CuHg2GaSe4 [Fmm2] by DFT (PBEsol) => E − E(I-4 ordering) 12.44 meV atom⁻¹
CuAgGa2Se4 [P1] by MS1 (remark: doubtful: it includes the strain energy of another functional's geometry) => E − E(I-4 ordering) 52.02 meV atom⁻¹
MgHgSi2As4 [Ama2] by N12-SX (remark: doubtful: it includes the strain energy of another functional's geometry) => E − E(I-4 ordering) 99.89 meV atom⁻¹
ZnGa2Po4 [Aem2] by hybrid DFT (HSE06) (remark: doubtful: it includes the strain energy of another functional's geometry) => E − E(I-4 ordering) 7.380 meV atom⁻¹
Li2InBS4 [Ama2] by SCAN+rVV10 (remark: doubtful: it includes the strain energy of another functional's geometry) => E − E(I-4 ordering) 45.65 meV atom⁻¹
Ag2InSbSe4 [Ama2] by B1WC (remark: doubtful: it includes the strain energy of another functional's geometry) => E − E(I-4 ordering) -7.628 meV atom⁻¹
AgCuZnSnSe4 [P1] by hybrid DFT (HSE06) => E − E(I-4 ordering) -4.882 meV atom⁻¹
SnGe2C4Si [Aem2] by TM (remark: doubtful: it includes the strain energy of another functional's geometry) => E − E(I-4 ordering) 4.945 meV atom⁻¹
SnGeSi6 [P1] by GFN1-xTB (tight binding) => E − E(I-4 ordering) 10.56 meV atom⁻¹
LiAgScAlSe4 [Aem2] by PBE0 (remark: doubtful: it includes the strain energy of another functional's geometry) => E − E(I-4 ordering) 57.83 meV atom⁻¹
MgCdSi2As4 [Aem2] by DFT (r2SCAN) => E − E(I-4 ordering) 50.74 meV atom⁻¹
Cd2GeSe4 [Ama2] by DFT (PBEsol) (remark: doubtful: it relaxed to a cell whose proportions differ from the given one's by over 8%) => E − E(I-4 ordering) 98.95 meV atom⁻¹
BeCu2SnSe4 [Fmm2] by DFT (LDA) (remark: doubtful: it includes the strain energy of another functional's geometry) => E − E(I-4 ordering) 10.51 meV atom⁻¹
InGaAlTe4 [P-421m], ordering with P-4 symmetry, 33% of pairs unlike by DFT (r2SCAN) (remark: doubtful: it includes the strain energy of another functional's geometry) => E − E(I-4 ordering) 7.682 meV atom⁻¹
AgLiIn2Te4 [Aem2] by revM06 (remark: doubtful: it includes the strain energy of another functional's geometry) => E − E(I-4 ordering) 37.94 meV atom⁻¹
MgCuAgI4 [Ama2] by vdW-DF-cx (remark: doubtful: it includes the strain energy of another functional's geometry) => E − E(I-4 ordering) 5.977 meV atom⁻¹
Ag2MnGaSe4 [Ama2] by TM (remark: doubtful: it includes the strain energy of another functional's geometry) => E − E(I-4 ordering) 22.72 meV atom⁻¹
CdSnZn2Te4 [Ama2] by DFT (r2SCAN) (remark: doubtful: it includes the strain energy of another functional's geometry) => E − E(I-4 ordering) 3.503 meV atom⁻¹